First-principles data

HSE run on Mg2Cd2ZnTe5 (space group R3m), sheared by +1.12% between the [0001] and [1-100] axes finished: calculated bandgap energy = 2.04 eV
BEEF-vdW run on CsSnH (space group Ama2) finished: vt (polycrystal) = 1.208 km s⁻¹, ΘD (elastic) = 120.5 K
r²SCAN run on K2O (space group Pnma) (remark: without LO-TO splitting) finished: highest phonon wavenumber at q = 0 (without LO–TO splitting) = 331 cm-1
r2SCAN+D3(BJ)-ATM run on CsK2Rb2F5 (space group C2/m), uniaxially strained by -3% along [001] finished: calculated bandgap energy = 6.54 eV
r²SCAN run on Pb2AlNbO6 (space group Fm-3m) finished: volume per atom = 12.1 Å³ per atom
r²SCAN run on Mg3Zn2Se5 (space group R-3m) finished: hole conductivity effective mass (directional harmonic mean) = 0.599 m₀
vdW-DF-cx run on SrCo3AlGa (space group P63/mmc) (remark: doubtful: it includes the strain energy of another functional's geometry) finished: E_f = -0.12 eV per atom
GGA-PBEsol run on Sr3Ga3Ge2SbO14 (space group P321), ε_biax = +3% in the (0001) plane, all other strains zero finished: strain energy = 15.36 meV/atom, half-trace of the in-plane stress tensor (compression negative) = 5.710 GPa
BEEF-vdW run on BeCd3TeSe3 (space group R3m) finished: volume per atom = 28.2 Å³ per atom
HSE run on Ag2CuIn (space group P4/mmm) (remark: doubtful: it includes the strain energy of another functional's geometry) finished: E_f = -0.02 eV per atom
GGA-PBEsol run on LaAlSn (space group P-6m2) finished: lowest zone-centre optic mode frequency (negative when imaginary) = -44.28 cm-1
GGA-PBEsol run on Fe6CoNi2Pd3 (space group C2/m) finished: magnetic moment per atom = 1.66 μ_B/atom
r²SCAN run on MgHfCoGa (space group F-43m), fixed MgHfRhGa cell finished: lowest zone-centre optic mode frequency (negative when imaginary) = 137.3 cm-1
GAM run on ZnPbP2 (space group I-42d) finished: E_f = 0.19 eV per atom
PET-OMat-S+D3(BJ) (machine-learned potential) run on InAl2Se3 (space group C2/m) finished: Voigt–Reuss–Hill shear modulus = 13.70 GPa, modulus of elasticity (Hill average) = 34.39 GPa, Poisson's ratio (Voigt–Reuss–Hill average) = 0.255
HSE run on L12 Ni3Mn, fixed Ni3Pd cell finished: DOS within ~0.2 eV of EF = 0.366 states/eV per atom, spin polarisation of the electronic states near the Fermi level = -47.29 %, largest local spin magnetic moment μ_spin = 4.072 μ_B [experimental value: unstrained Ni3Mn (Pm-3m): ordered moment 3.2 μB (for Mn, ordered alloy)]
r2SCAN+D3(BJ) run on CuBO2 (space group C2/c) finished: frequency of the highest optical mode at Γ in the computed cell = 1256 cm-1
HSE run on In3Al2P3Sb2 (space group Imm2) finished: frequency of the highest optical mode at Γ in the computed cell = 411.3 cm-1
r²SCAN run on Nb3RuCN3 (space group Pm) finished: DOS within ~0.2 eV of EF = 0.365 states/eV per atom
PET-OMat-S (machine-learned potential) run on Sr3Cr2O6 (space group I4/mmm) finished: lowest zone-centre optic mode frequency (negative when imaginary) = 83.45 cm-1
r²SCAN run on SrFeF6 (space group R-3) (remark: doubtful: two programs disagree under PBEsol) finished: DOS within ~0.2 eV of EF = 0.653 states/eV per atom, spin polarisation of the electronic states near the Fermi level = 100 %, largest local spin magnetic moment μ_spin = 3.391 μ_B
r²SCAN run on Li2MgGeTe4 (space group I-4) finished: elastic stiffness coefficient c13 = 23.51 GPa, elastic stiffness coefficient c33 = 35.99 GPa, elastic stiffness coefficient c44 = 16.32 GPa, Poisson's ratio (Voigt–Reuss–Hill average) = 0.319, longitudinal wave speed cL in a polycrystal = 3.175 km s⁻¹, vt (polycrystal) = 1.638 km s⁻¹
PET-OMAD-S (machine-learned potential) run on Sn8CSi (space group I-4) finished: E_f = 0.25 eV per atom
r²SCAN run on CdTlGaSe2Te2 (space group C2) finished: theoretical density = 5.916 g/cm^3, average nearest-neighbor distance = 2.561 Å, unit cell dimension a = 8.623 Å, unit-cell parameter b = 11.50 Å, unit cell dimension c = 6.199 Å, conventional unit cell angle β = 133.1 °
DD-RSH-CAM+SOC run on K2TeSOF4 (space group Cm) finished: calculated smallest direct gap = 6.258 eV
HSE06+D3(BJ) run on SbBr3 (space group P-1), 3 GPa finished: lowest zone-centre optic mode frequency (negative when imaginary) = -44.18 cm-1
LDA run on Cs2SnCl2I2 (space group I4/mmm), -0.8% (100) biaxial strain finished: lowest zone-centre optic mode frequency (negative when imaginary) = 26.54 cm-1
GGA-PBEsol run on Pt5Au (space group P4/mmm) finished: volume per atom = 15.3 Å³ per atom
RS-DDH run on Li2ZnSiS4 (space group I-42m) finished: calculated bandgap energy = 4.46 eV [experimental value: Li2ZnSiS4 (orthorhombic): band gap 3.9 eV]
MACE-MPA-0 (machine-learned potential) run on Ca4Ta2O9 (space group P63/m) finished: lowest zone-centre optic mode frequency (negative when imaginary) = -81.75 cm-1
BEEF-vdW run on Zr2Ir3In2 (space group R-3m) finished: E_f = -0.60 eV per atom
r²SCAN run on Zr2AgGa (space group P4/mmm) finished: DOS within ~0.2 eV of EF = 0.850 states/eV per atom, ⟨vF⟩ = 3.835 10⁵ m/s, directionally averaged bare plasma frequency = 4.818 eV, ħω_p,ab = 5.423 eV, orientationally averaged ρλ figure of merit = 10.08 10⁻¹⁶ Ω m², bulk resistivity × MFP, basal plane = 7.681 10⁻¹⁶ Ω m²